DFT results

| formula | space group | system | theory | remark | result | measured |
|---|---|---|---|---|---|---|
| trigonal Zn₃La₃Ge₂SbO₁₄(101̄2) slab | No. 150 | - | r2SCAN | - | surface energy per unit area 1.40 J m-2 | - |
| trigonal barium antimonate (BaSb₂O₆) | No. 162 | (101̄2)-oriented surface | r2SCAN | - | surface energy per unit area 0.88 J m-2 | - |
| monoclinic CdCa₉O₁₀ | No. 12 | - | r2SCAN | - | tensile modulus 191 GPa | - |
| tetragonal Cu₂Ni₅NbTe₂ | No. 139 | - | r2SCAN | - | maximum magnetic moment on an individual atom 0.36 Bohr magnetons; volume magnetization μ0M 0.00 T; magnitude of the spin polarization at the Fermi level 0.00 %; energy of the lowest non-ferromagnetic order relative to the ferromagnetic state -8 meV per magnetic atom | - |
| tetragonal TiBeZnSr₄BaN₆ | No. 129 | - | r2SCAN | - | weighted surface energy γ̄ (Wulff shape) 0.60 J m-2; fractional area of the dominant set of symmetry-equivalent faces on the Wulff polyhedron 49 %; flatness of the minimum-surface-energy crystal shape 1.97; elongation of the equilibrium crystal shape 1; E_f of a 5 nm nanoparticle -0.935 eV atom⁻¹ | - |
| monoclinic La₂BN₃ | No. 14 | - | r2SCAN | - | magnetization M 0.00 μB/atom | - |
| trigonal ZnBe₃Po₄ | No. 156 | - | r2SCAN+rVV10 | - | calculated VBM–CBM gap 1.36 eV | - |
| bixbyite Al2O3 | Ia-3 | - | HSE06, of the electrons alone, at long wavelengths | - | refraction index 1.734; birefringence Δn 0.000 | Al2O3 (corundum, R-3c): size of the birefringence = 0.008 (ruby and sapphire varieties); Al2O3 (phase not stated): refractive index = 1.75 (293 K) |
| monoclinic Hf₂N₂Po | No. 15 | - | HSE06 | - | mean atomic volume 19.1 Å^3/atom | - |
| triclinic Pd₁₅MnSe₃₁I | No. 1 | - | r2SCAN+rVV10 | the magnetic order is undecided | magnetization M 0.09 μB/atom | - |
| orthorhombic Os₄Nd₃SrSi₁₂ | No. 44 | - | r2SCAN | - | bulk modulus B 122 GPa | - |
| monoclinic ZnLi₂GeS₄ | No. 7 | - | HSE06 | - | calculated VBM–CBM gap 3.95 eV | band gap = 3.49 eV (β, monoclinic) |